Crystal, Case, Method, Remark, Log10 of the uptake rate on Cu(111) over that on SiOCH (150 °C)
"bare Cu(111) versus methylated amorphous SiO2 (a model of SiOCH), with 2.8 Si-CH3 and 1.4 OH per nm²", "initial uptake of AlCl3 after the inhibitor (dimethylamino)trimethylsilane (100 Pa; a layer with a one-molecule gap in each cell wherever it stays, which leaves SiOCH with none), precursor at 10 Pa", transition-state theory on r2SCAN+rVV10 (no better than guessing on published processes), "this method missed its lab check on sticking probabilities; first steps on ideal surfaces, not a film's selectivity; one patch of a glass that a learned potential made; the slab may have a lower form; this approach missed its lab check on selectivity; uptake on Cu(111) may be too high", 0.0